Calculated properties

- shorted metal-ferroelectric-metal structure of Pca2_1 Hf<sub>0.5</sub>Zr<sub>0.5</sub>O<sub>2</sub>(001) with Ti-terminated TiN(111) as top and bottom electrodes, 8 cation planes thick, ordered alloy, rock-salt TiN strained to fit the film, abrupt single-domain model, polarization counted from cubic fluorite, with Mo in place of the metal of the electrode's first plane at its top interface, polarized away from the top interface, at the interface that the polarization points away from: r2SCAN+rVV10 (remark: not checked against measurements; the film became distorted at an interface) areal number density of film Hf to electrode Mo contacts 11.4 per nm², d<sub>min</sub>(Hf_film–Mo_electrode) 2.91 angstrom, interatomic distance averaged over Hf(film)···Mo(electrode) contacts 3.29 angstrom